Calculated properties

According to r2SCAN, Li$_{3}$Cu$_{4}$O$_{8}$ [P-1] has a volume of 10.3 Å³ per atom.

At the r2SCAN level, RhIrB$_{2}$ [C2/m] shows a formation energy of -0.34 eV per atom.

At the r2SCAN+rVV10 level, Ca3MgSnTe5 [P3m1] shows a volume of 30.9 Å³ per atom.

According to r2SCAN+rVV10, Pb$_{3}$MgS$_{4}$ [R-3m] has a volume of 24.0 Å³ per atom.

According to r2SCAN, TlBa$_{2}$Ga$_{3}$Te$_{2}$Se$_{6}$ [P2/m] has a net magnetic moment of 0.00 μB per atom.

At the r2SCAN+U level, KLiCu$_{2}$Si$_{4}$O$_{10}$F$_{2}$ [P-1] shows a density of 3.44 g/cm³ and an energy above competing phases of -3 meV/atom.

According to r2SCAN, the (001) facet of YZrSb [I4/mmm] has a work function of 2.41 eV.

According to r2SCAN, Sc2SnO2 [I4/mmm] has a bulk modulus of 80 GPa.

At the r2SCAN level, the (11-26) facet of V$_{3}$N$_{2}$ [R-3c] shows a work function of 3.81 eV.

At the GW (G0W0 from r2SCAN) level, Cs2PdGeO4 [P42/m] (start: r²SCAN) shows a calculated band gap of 2.28 eV.

According to r2SCAN, Zn$_{23}$Cr$_{7}$HfGeN$_{32}$ [Cm] has a formation energy of -0.30 eV per atom.

According to r2SCAN+rVV10, La$_{9}$C$_{56}$ [C2/m] has a mean surface energy of the equilibrium shape of 0.92 J/m², a share of the equilibrium shape on its main form of face of 65 %, a flatness of the equilibrium shape of 5.38, an elongation of the equilibrium shape of 1.03, a sphericity of the equilibrium shape of 0.60 and a formation energy of a 5 nm particle of 0.004 eV per atom.